Simulation summary

Calculations on Ni in Fm-3m, No. 225 with PBE yield an elastic constant C12 of 156.1 GPa, an elastic constant C44 of 129.1 GPa, a largest spin moment on one atom of 0.669 μB, a Poisson's ratio (Hill average) of 0.292, a longitudinal speed of sound in a polycrystal of 5.993 km/s and a transverse speed of sound in a polycrystal of 3.248 km/s. In the lab, it shows a C12 of 147.3 GPa (cubic, single crystal, 298 K), a C44 of 118 GPa (fcc, single crystal, 298 K), an ordered moment of 0.6 μB (fcc, for Ni, 0 K, neutron diffraction), a Poisson's ratio of 0.3 (fcc), a longitudinal speed of sound of 5814 m/s, or 5.814 km/s (293 K, unmagnetized, hard) and a transverse speed of sound of 3000 m/s (298 K).
Calculations on Cr2WHfN4 in P3m1, No. 156 (-3% (0001) biaxial strain) with PBEsol (remark: doubtful) yield a lattice constant a of 2.727 Å, a lattice constant c of 22.20 Å, a density of 12.13 g/cm³, a mean distance to the nearest neighbour of 2.057 Å, a shortest distance from Cr to its first shell of neighbours of 1.978 Å and a longest distance from Cr to its first shell of neighbours of 2.076 Å.
Calculations on ε-FeSi in P213 (+2% biaxial strain in the (111) plane) with PBEsol yield an energy relative to the unstrained cell of 12.79 meV/atom and a mean in-plane stress, positive in tension of 9.335 GPa.
With HSE06@PBE, we obtain for In3Al2GaP3As3 in Cm, No. 8 ([001] axis strained uniaxially by -2%) a theoretical smallest direct gap of 1.785 eV.